B2NP (11-20) (R3m), thickness t = 5.8 Å
functional: DFT-PBEsol
remark: doubtful: it includes the strain energy of another functional's geometry
surface energy: 0.2 J/m²